Calculated properties

MgSnP₂C₂ (Pmm2) was studied in DFT-PBEsol, where its DOS within ~0.2 eV of E_F equals 0.324 states/eV per atom. EuZn2Ge2 (P4/nmm) (+4.5% biaxial strain in the (110) plane) was studied in DFT-PBEsol (remark: doubtful), where its DOS within ~0.2 eV of E_F equals 0.462 states/eV per atom and its degree of spin polarisation around E_F equals 57.55 %.